formula & case & theory & remark & +1/0 trap level above the valence band edge of 4H-SiC [eV] & 0/-1 trap level above the valence band edge of 4H-SiC [eV] & -1/-2 trap level above the valence band edge of 4H-SiC [eV] \\
\hline
O vacancy with added NH near the interface of SiO2 on the polar faces of 4H-SiC (model 3) & 0.8 Å into a-SiO2 from interface 1, SiO2/4H-SiC(0001) (Si face) & HISS & one site in one model; one charge is only metastable; the passivant doesn't stay bonded at the defect; its rebonding leaves an atom further out short of a bond; the same calculation in HSE06 missed its lab check & -0.39 & 4.13 & 3.68 \\